DFT results

[DFT (r2SCAN)] orthorhombic Pb3 Si1 (space group Pmma): density = 7.560 g/cm3, mean NN distance = 2.790 Å, unit-cell edge length a = 4.607 Å, b = 4.561 Å, lattice constant c = 13.58 Å, average Pb-site bond length (4 nearest neighbors) = 2.896 Å
[hybrid DFT (HSE06)] rhombohedral Al6 As1 N5 (space group R3): unit-cell edge length a = 5.628 Å, lattice constant c = 15.66 Å, density = 3.558 g/cm3, mean NN distance = 1.943 Å
[DFT (r2SCAN)] rhombohedral Al3 B4 N7 (space group R3m), +1% uniaxial strain parallel to [11-20]: V/N = 8 Å3/atom
[DFT (PBEsol)] rhombohedral S2 Sc3 (space group R-3m): V/N = 19 Å3/atom
[DFT-LDA] hexagonal Cl1 Hf1 I3 (space group P6_3mc) (remark: doubtful: it includes the strain energy of another functional's geometry): ΔHf = -1.3 eV per atom
[RS-DDH] trigonal Fr2 H6 Sn1 (space group P-3m1): calculated bandgap = 3.0 eV
[DD-r²SCANH] orthorhombic O6 Pb1 Sn1 Ti2 (space group Amm2), -1.5% axial strain along [100] at fixed cross-section: calculated bandgap = 2.9 eV
[DFT (r2SCAN)] MgMoN2 (space group P63/mmc): absorption edge at α = 10 μm⁻¹ = 2.238 eV, 589 nm reflectivity = 37.38 %, refractive index at a wavelength of 589 nm = 4.127, extinction coefficient κ (λ = 589 nm) = 0.275, refractive index at a wavelength of 193 nm = 2.427, extinction coefficient κ (λ = 193 nm) = 2.081
[DFT (r2SCAN)] trigonal Ag1 Au1 Ni1 Sn1 (space group P3m1), under 5 GPa pressure: unit-cell edge length a = 3.066 Å, lattice constant c = 8.233 Å, density = 11.94 g/cm3, mean NN distance = 2.624 Å, minimum first-shell distance around Sn = 2.509 Å, longest Sn–neighbour distance in the first coordination sphere = 2.509 Å
[DFT (r2SCAN)] NpAs2 (space group Cmce): ΔHf = -0.9 eV per atom
[DFT (PBEsol)] rhombohedral Li1 O6 Pb2 Ti1 (space group R3): V/N = 13 Å3/atom
[PET-OMat-S+D3(BJ) (machine-learned potential)] Cd2Zn3S2Te3 (space group R3m), -2% biaxial strain in the (0001) plane: strain-induced change in total energy = 5.826 meV/atom, average in-plane stress (σxx + σyy)/2 (tensile > 0) = -1.803 GPa